Q: What does r²SCAN give for AuGe [P6₃/mmc, no. 194]?
A: The theoretical density is 11.40 g/cm^3, the decomposition energy (negative if stable) is 116 meV per atom, the cohesive energy per atom is 3.54 eV per atom and the electronic density of states at the Fermi level N(EF) is 0.32 per eV per atom.